Relaxed structures from a DFT study of Re on Si's site at the 90° Shockley partial in Si (Fd-3m)

They can include metastable forms and reference structures, such as a clean host or a free molecule. Learned potentials proposed many of the starting structures, and made any amorphous part.

The defect in the dipole's cell (ReSi575, net moment 1 μB), relaxed in r2SCAN:
576
Lattice="18.8602 -18.9094 0.0129 21.0645 18.9094 -0.0214 0 0 15.3992" pbc="T T T"
Si 21.824 -15.351 0.014
Si 21.736 -12.994 0.012
Si 17.282 -12.209 0.01
Si 23.921 -12.167 0.015
Si 10.546 -9.871 0.009
Si 17.258 -9.843 0.011
Si 23.898 -9.825 0.015
Si 19.484 -9.058 0.014
Si 19.517 -6.697 0.019
Si 26.13 -6.711 0.019
Si 8.258 -5.881 0.006
Si 15.071 -5.897 0.008
Si 21.745 -5.908 0.021
Si 28.339 -5.947 0.038
Si 21.849 -3.551 0.028
Si 15.173 -3.53 0.01
Si 3.672 -2.758 0.011
Si 17.449 -2.756 0.015
Si 24.082 -2.762 0.031
Si 17.757 -0.407 0.023
Si 24.346 -0.41 0.035
Si 1.07 0.395 0.009
Si 20.002 0.396 0.012
Si 20.27 2.747 0.017
Si 26.994 2.743 0.021
Si 7.34 2.789 0.001
Si 13.751 2.893 0.022
Si 29.328 3.395 0.02
Si 22.52 3.54 0.019
Si 15.961 3.604 0.015
Si 29.359 5.805 0.009
Si 16.019 5.94 0.012
Si 22.623 5.9 0.011
Si 31.6 6.633 -0.012
Si 18.23 6.71 0.008
Si 24.866 6.677 0.014
Si 24.893 9.045 0.003
Si 11.643 9.062 -0.007
Si 18.247 9.057 0.002
Si 13.844 9.837 0.013
Si 20.456 9.849 -0.002
Si 27.128 9.83 0.01
Si 13.814 12.175 0.029
Si 20.417 12.205 -0.013
Si 27.101 12.206 -0.004
Si 22.626 12.995 -0.012
Si 28.4 -3.606 0.062
Si 30.599 -2.861 0.121
Si 3.339 -0.399 0.069
Si 7.628 0.427 0.07
Si 26.587 0.417 0.09
Si 13.361 0.611 0.27
Si 31.052 -0.592 0.55
Si 11.144 0.614 1.258
Si 33.262 -0.594 1.602
Si 11.722 -3.423 1.806
Si 10.583 2.864 1.762
Si 16.308 -16.151 1.916
Si 18.512 -15.35 1.929
Si 18.416 -12.993 1.931
Si 25.023 -12.964 1.925
Si 13.891 -12.259 1.927
Si 20.625 -12.203 1.934
Si 13.89 -9.865 1.925
Si 20.595 -9.847 1.935
Si 27.188 -9.827 1.914
Si 16.131 -9.065 1.938
Si 29.405 -9.103 1.932
Si 9.431 -9.041 1.936
Si 22.803 -9.049 1.941
Si 29.404 -6.785 1.944
Si 16.166 -6.688 1.944
Si 22.832 -6.698 1.944
Si 9.435 -6.635 1.925
Si 18.414 -5.91 1.945
Si 25.047 -5.919 1.94
Si 11.688 -5.822 1.867
Si 4.829 -3.534 1.94
Si 33.731 -2.876 1.896
Si 14.062 -2.699 1.914
Si 37.665 0.395 1.855
Si 4.072 2.759 1.928
Si 16.977 2.754 1.946
Si 32.722 3.379 1.908
Si 19.205 3.544 1.947
Si 6.224 3.604 1.904
Si 12.717 3.728 1.926
Si 32.715 5.795 1.908
Si 19.303 5.9 1.936
Si 25.982 5.889 1.945
Si 12.738 6.035 1.933
Si 14.951 6.742 1.934
Si 21.528 6.693 1.938
Si 8.342 6.761 1.867
Si 28.268 9.027 1.931
Si 14.951 9.072 1.935
Si 21.556 9.055 1.927
Si 17.151 9.85 1.925
Si 23.781 9.843 1.928
Si 17.11 12.193 1.912
Si 23.752 12.21 1.918
Si 19.301 12.991 1.909
Si 25.976 13.009 1.92
Si 19.194 15.343 1.889
Si 21.382 16.144 1.897
Si 21.049 18.501 1.891
Si 31.595 -6.016 2.005
Si 31.573 -3.695 2.049
Si 25.137 -3.568 1.952
Si 18.519 -3.546 1.953
Si 20.769 -2.754 1.952
Si 27.349 -2.794 1.974
Si 7.054 -2.706 1.952
Si 14.545 -0.372 2.018
Si 21.022 -0.4 1.962
Si 27.583 -0.435 1.998
Si 4.47 0.412 1.991
Si 16.768 0.4 1.976
Si 23.27 0.404 1.955
Si 30.374 2.634 2.015
Si 23.611 2.75 1.951
Si 25.896 3.523 1.964
Si 28.252 6.625 1.95
Si 6.786 -0.34 2.103
Si 29.796 0.325 2.285
Si 11.244 -0.341 3.468
Si 34.246 0.337 3.604
Si 36.555 -0.415 3.743
Si 9.47 3.678 3.697
Si 15.062 -13.012 3.846
Si 26.089 -9.078 3.846
Si 12.777 -9.029 3.842
Si 12.794 -6.629 3.823
Si 34.804 -3.602 3.847
Si 10.662 -2.647 3.755
Si 1.077 0.4 3.819
Si 33.984 2.702 3.8
Si 13.691 2.784 3.835
Si 36.206 3.531 3.816
Si 9.452 6.002 3.768
Si 31.609 6.638 3.842
Si 18.236 9.039 3.847
Si 20.444 9.838 3.85
Si 20.408 12.196 3.836
Si 27.145 12.253 3.841
Si 16.015 12.962 3.845
Si 22.615 12.987 3.837
Si 22.509 15.344 3.824
Si 18.098 16.148 3.815
Si 19.638 -16.148 3.854
Si 21.825 -15.347 3.863
Si 21.73 -12.996 3.859
Si 17.286 -12.215 3.854
Si 23.923 -12.2 3.859
Si 10.548 -9.868 3.856
Si 23.889 -9.857 3.861
Si 17.262 -9.85 3.857
Si 19.487 -9.063 3.861
Si 26.093 -6.751 3.861
Si 19.521 -6.703 3.864
Si 28.307 -6.047 3.862
Si 15.056 -5.869 3.867
Si 21.746 -5.908 3.868
Si 8.322 -5.801 3.859
Si 28.33 -3.739 3.872
Si 21.85 -3.553 3.871
Si 15.13 -3.492 3.876
Si 8.309 -3.386 3.85
Si 3.646 -2.766 3.853
Si 24.076 -2.762 3.872
Si 17.424 -2.742 3.88
Si 3.316 -0.407 3.855
Si 24.304 -0.408 3.885
Si 13.443 0.426 3.911
Si 20.001 0.398 3.925
Si 26.519 0.374 3.887
Si 20.278 2.75 3.878
Si 26.991 2.704 3.904
Si 7.294 2.89 3.855
Si 22.528 3.543 3.881
Si 15.91 3.553 3.865
Si 29.357 5.826 3.907
Si 15.996 5.906 3.86
Si 22.632 5.907 3.866
Si 18.212 6.687 3.858
Si 24.877 6.691 3.87
Si 11.645 6.766 3.856
Si 11.642 9.084 3.861
Si 24.91 9.066 3.855
Si 13.858 9.812 3.872
Si 27.152 9.86 3.85
Si 13.842 12.134 3.894
Si 30.467 -2.883 3.986
Si 17.731 -0.393 3.95
Si 29.325 3.429 3.963
Si 7.702 0.599 4.12
Si 29.918 -0.634 4.485
Si 9.907 0.606 5.124
Si 27.748 -0.623 5.596
Si 33.441 -0.422 5.647
Si 10.446 2.849 5.631
Si 11.713 -3.431 5.741
Si 37.682 0.395 5.673
Si 8.356 6.739 5.717
Si 19.21 15.347 5.743
Si 21.088 18.509 5.723
Si 16.297 -16.154 5.766
Si 18.504 -15.358 5.78
Si 18.411 -12.999 5.783
Si 25.021 -12.951 5.797
Si 13.945 -12.201 5.772
Si 20.62 -12.211 5.786
Si 20.587 -9.855 5.788
Si 13.918 -9.826 5.765
Si 27.195 -9.838 5.764
Si 22.795 -9.065 5.785
Si 29.401 -9.076 5.796
Si 9.431 -9.042 5.783
Si 16.153 -9.045 5.78
Si 29.401 -6.757 5.803
Si 16.184 -6.678 5.781
Si 22.818 -6.719 5.792
Si 9.434 -6.641 5.781
Si 25.029 -5.951 5.786
Si 31.603 -6.008 5.826
Si 18.429 -5.905 5.789
Si 11.683 -5.828 5.762
Si 25.094 -3.615 5.794
Si 4.812 -3.549 5.771
Si 18.536 -3.546 5.791
Si 27.302 -2.903 5.779
Si 20.785 -2.751 5.797
Si 33.697 -2.789 5.754
Si 7.023 -2.707 5.766
Si 14.024 -2.693 5.826
Si 21.102 -0.404 5.837
Si 4.304 0.404 5.81
Si 23.621 2.748 5.812
Si 4.072 2.769 5.777
Si 16.961 2.751 5.797
Si 19.196 3.539 5.798
Si 25.897 3.515 5.821
Si 32.867 3.518 5.76
Si 6.232 3.624 5.798
Si 12.66 3.584 5.761
Si 12.703 5.93 5.77
Si 19.298 5.899 5.787
Si 25.983 5.888 5.801
Si 32.789 5.89 5.761
Si 14.918 6.691 5.786
Si 21.525 6.69 5.789
Si 28.235 6.668 5.806
Si 14.939 9.029 5.793
Si 21.554 9.051 5.776
Si 28.26 9.054 5.783
Si 17.144 9.818 5.772
Si 23.778 9.842 5.776
Si 17.117 12.162 5.757
Si 23.745 12.206 5.763
Si 19.302 12.989 5.759
Si 25.968 12.997 5.763
Si 21.397 16.148 5.751
Si 31.573 -3.685 5.861
Si 6.518 -0.374 5.877
Si 16.605 0.408 5.872
Si 23.356 0.395 5.851
Si 30.646 2.693 5.858
Si 14.278 -0.333 5.96
Si 31.267 0.389 6.067
Si 9.812 -0.372 7.311
Si 10.408 -2.68 7.597
Si 36.716 -0.409 7.636
Si 34.51 0.382 7.555
Si 9.464 3.674 7.591
Si 9.442 5.997 7.647
Si 19.633 -16.151 7.708
Si 21.823 -15.352 7.714
Si 15.075 -12.99 7.704
Si 21.734 -12.995 7.712
Si 17.296 -12.2 7.71
Si 23.92 -12.169 7.714
Si 10.554 -9.853 7.709
Si 17.265 -9.834 7.711
Si 23.897 -9.828 7.713
Si 19.491 -9.052 7.714
Si 26.106 -9.051 7.69
Si 12.791 -9.044 7.693
Si 12.819 -6.66 7.674
Si 19.524 -6.691 7.718
Si 26.128 -6.715 7.706
Si 28.343 -5.957 7.727
Si 8.258 -5.88 7.705
Si 15.077 -5.891 7.709
Si 21.753 -5.904 7.719
Si 28.387 -3.62 7.72
Si 34.808 -3.628 7.653
Si 8.183 -3.507 7.694
Si 15.178 -3.525 7.712
Si 21.856 -3.542 7.721
Si 3.673 -2.756 7.711
Si 17.455 -2.752 7.72
Si 24.091 -2.757 7.714
Si 17.771 -0.405 7.74
Si 24.551 -0.424 7.72
Si 26.926 0.311 7.67
Si 1.065 0.394 7.716
Si 20.025 0.395 7.743
Si 20.276 2.747 7.725
Si 27.076 2.688 7.709
Si 34.023 2.72 7.687
Si 7.337 2.79 7.7
Si 13.747 2.894 7.723
Si 29.372 3.445 7.735
Si 22.527 3.538 7.732
Si 15.957 3.606 7.717
Si 36.23 3.555 7.685
Si 29.377 5.841 7.715
Si 16.017 5.941 7.714
Si 22.625 5.899 7.718
Si 11.644 6.745 7.691
Si 18.227 6.713 7.71
Si 24.867 6.682 7.718
Si 31.621 6.658 7.688
Si 24.893 9.05 7.704
Si 11.641 9.07 7.701
Si 18.247 9.059 7.702
Si 13.852 9.819 7.716
Si 27.128 9.835 7.708
Si 20.454 9.852 7.699
Si 13.83 12.148 7.736
Si 20.417 12.208 7.688
Si 27.101 12.21 7.694
Si 16.019 12.944 7.673
Si 22.625 12.999 7.689
Si 22.528 15.357 7.682
Si 18.102 16.137 7.665
Si 30.594 -2.866 7.818
Si 3.336 -0.398 7.772
Si 7.623 0.427 7.767
Si 13.353 0.612 7.971
Si 31.139 -0.604 8.206
Si 11.137 0.615 8.958
Si 33.324 -0.605 9.302
Si 11.722 -3.421 9.507
Si 10.58 2.866 9.463
Si 16.314 -16.149 9.629
Si 18.516 -15.35 9.635
Si 18.416 -12.994 9.635
Si 25.024 -12.96 9.626
Si 13.911 -12.236 9.629
Si 20.624 -12.207 9.636
Si 20.591 -9.853 9.637
Si 13.902 -9.848 9.626
Si 27.189 -9.818 9.616
Si 16.141 -9.054 9.639
Si 22.798 -9.062 9.64
Si 29.401 -9.081 9.641
Si 9.434 -9.035 9.637
Si 16.176 -6.679 9.645
Si 22.823 -6.719 9.643
Si 9.436 -6.631 9.626
Si 25.036 -5.958 9.637
Si 18.425 -5.903 9.646
Si 11.69 -5.82 9.568
Si 25.087 -3.625 9.63
Si 4.828 -3.533 9.642
Si 27.292 -2.9 9.639
Si 33.739 -2.896 9.587
Si 14.062 -2.699 9.614
Si 23.431 0.378 9.647
Si 37.683 0.399 9.599
Si 23.652 2.736 9.644
Si 4.072 2.761 9.629
Si 16.974 2.757 9.646
Si 32.775 3.432 9.611
Si 19.201 3.547 9.646
Si 25.937 3.498 9.634
Si 6.224 3.607 9.605
Si 12.713 3.729 9.627
Si 32.741 5.834 9.61
Si 19.301 5.903 9.636
Si 26 5.875 9.629
Si 12.736 6.036 9.635
Si 28.258 6.643 9.65
Si 14.95 6.74 9.638
Si 21.525 6.698 9.636
Si 8.342 6.768 9.568
Si 28.269 9.039 9.63
Si 14.952 9.067 9.643
Si 21.556 9.059 9.627
Si 17.151 9.849 9.626
Si 23.78 9.849 9.626
Si 17.112 12.192 9.615
Si 23.752 12.214 9.618
Si 19.303 12.991 9.613
Si 25.976 13.011 9.621
Si 19.201 15.342 9.598
Si 21.387 16.145 9.604
Si 21.061 18.503 9.614
Si 29.399 -6.755 9.657
Si 31.6 -6.021 9.693
Si 31.574 -3.703 9.743
Si 18.535 -3.539 9.655
Si 7.053 -2.705 9.652
Si 20.793 -2.749 9.652
Si 27.745 -0.617 9.722
Si 14.538 -0.371 9.717
Si 21.12 -0.403 9.662
Si 4.47 0.413 9.693
Si 16.759 0.402 9.675
Si 30.459 2.704 9.715
Si 6.785 -0.339 9.803
Si 30.115 0.361 10.016
Si 11.239 -0.342 11.166
Si 34.19 0.316 11.353
Si 9.469 3.681 11.398
Si 26.105 -9.051 11.549
Si 12.78 -9.026 11.543
Si 12.796 -6.627 11.524
Si 34.797 -3.609 11.549
Si 10.66 -2.647 11.455
Si 36.522 -0.421 11.464
Si 1.089 0.404 11.534
Si 33.974 2.691 11.515
Si 13.69 2.783 11.533
Si 36.198 3.525 11.524
Si 9.451 6.005 11.468
Si 31.613 6.646 11.544
Si 18.236 9.041 11.548
Si 24.912 9.062 11.546
Si 20.408 12.196 11.539
Si 27.145 12.254 11.541
Si 16.011 12.959 11.545
Si 22.615 12.987 11.54
Si 22.51 15.343 11.53
Si 18.09 16.146 11.517
Si 19.643 -16.145 11.56
Si 21.83 -15.341 11.566
Si 15.058 -13.016 11.552
Si 21.736 -12.989 11.562
Si 17.283 -12.217 11.558
Si 23.931 -12.188 11.561
Si 10.552 -9.862 11.558
Si 17.262 -9.851 11.559
Si 23.901 -9.841 11.563
Si 19.488 -9.063 11.562
Si 19.527 -6.701 11.566
Si 26.121 -6.714 11.568
Si 28.334 -5.967 11.589
Si 15.059 -5.867 11.566
Si 21.755 -5.909 11.57
Si 8.322 -5.801 11.56
Si 21.866 -3.551 11.575
Si 28.373 -3.62 11.573
Si 15.134 -3.491 11.575
Si 8.309 -3.386 11.551
Si 3.648 -2.766 11.556
Si 24.107 -2.781 11.575
Si 17.43 -2.741 11.577
Si 30.526 -2.691 11.598
Si 3.324 -0.406 11.562
Si 17.74 -0.393 11.633
Si 24.461 -0.443 11.604
Si 13.437 0.426 11.608
Si 20.017 0.396 11.59
Si 26.745 0.374 11.599
Si 20.284 2.748 11.566
Si 27.039 2.723 11.581
Si 7.294 2.891 11.556
Si 22.537 3.539 11.559
Si 15.907 3.554 11.565
Si 29.365 5.841 11.598
Si 15.995 5.906 11.562
Si 22.635 5.904 11.555
Si 18.21 6.69 11.558
Si 24.881 6.686 11.55
Si 11.643 6.771 11.556
Si 11.638 9.09 11.563
Si 13.854 9.82 11.574
Si 20.444 9.839 11.55
Si 27.152 9.862 11.55
Si 13.833 12.143 11.595
Si 29.351 3.453 11.656
Si 7.703 0.601 11.82
Re 29.198 -0.706 11.881
Si 9.907 0.606 12.825
Si 33.201 -0.463 13.329
Si 10.447 2.849 13.33
Si 11.713 -3.432 13.44
Si 33.673 -2.795 13.443
Si 37.666 0.39 13.377
Si 8.357 6.744 13.418
Si 19.2 15.346 13.446
Si 21.079 18.508 13.426
Si 16.29 -16.158 13.471
Si 18.5 -15.359 13.482
Si 18.41 -12.999 13.485
Si 25.023 -12.948 13.498
Si 13.916 -12.23 13.474
Si 20.62 -12.208 13.488
Si 20.591 -9.852 13.489
Si 13.904 -9.847 13.466
Si 27.195 -9.833 13.467
Si 16.142 -9.058 13.481
Si 22.801 -9.057 13.487
Si 29.398 -9.068 13.496
Si 9.43 -9.044 13.484
Si 16.178 -6.687 13.481
Si 22.828 -6.708 13.496
Si 29.398 -6.746 13.513
Si 9.434 -6.643 13.482
Si 31.586 -5.97 13.513
Si 18.425 -5.91 13.488
Si 25.045 -5.935 13.498
Si 11.682 -5.83 13.462
Si 4.814 -3.551 13.472
Si 18.537 -3.55 13.489
Si 25.121 -3.595 13.512
Si 31.528 -3.64 13.507
Si 20.789 -2.755 13.495
Si 27.34 -2.838 13.526
Si 7.024 -2.708 13.466
Si 14.023 -2.694 13.523
Si 21.092 -0.406 13.5
Si 4.313 0.406 13.513
Si 23.342 0.395 13.489
Si 30.569 2.563 13.533
Si 16.962 2.75 13.492
Si 23.616 2.748 13.491
Si 4.077 2.771 13.478
Si 19.198 3.539 13.487
Si 25.888 3.524 13.487
Si 32.799 3.45 13.464
Si 6.234 3.627 13.499
Si 12.661 3.582 13.459
Si 32.754 5.841 13.462
Si 12.705 5.927 13.466
Si 19.299 5.898 13.482
Si 25.98 5.893 13.483
Si 14.917 6.696 13.487
Si 21.527 6.688 13.48
Si 28.235 6.664 13.502
Si 14.935 9.036 13.495
Si 21.555 9.049 13.473
Si 28.259 9.05 13.483
Si 17.142 9.82 13.473
Si 23.781 9.835 13.472
Si 17.112 12.163 13.46
Si 23.747 12.2 13.462
Si 19.298 12.988 13.461
Si 25.969 12.995 13.464
Si 21.39 16.146 13.453
Si 6.524 -0.374 13.579
Si 30.845 0.142 13.606
Si 16.603 0.407 13.556
Si 27.657 -0.521 13.68
Si 14.277 -0.334 13.653
Si 9.816 -0.372 15.012
Si 34.394 0.345 15.198
Si 10.409 -2.68 15.296
Si 36.638 -0.414 15.305
Si 9.466 3.672 15.29
Si 9.444 5.995 15.345
Si 19.635 -16.151 15.406
Si 15.059 -13.007 15.402
Si 12.781 -9.057 15.392
Si 26.106 -9.048 15.394
Si 12.814 -6.669 15.373
Si 34.781 -3.626 15.352
Si 8.184 -3.508 15.394
Si 33.985 2.688 15.38
Si 36.199 3.536 15.382
Si 11.647 6.739 15.386
Si 16.01 12.949 15.373
Si 22.527 15.354 15.379
Si 18.079 16.138 15.36
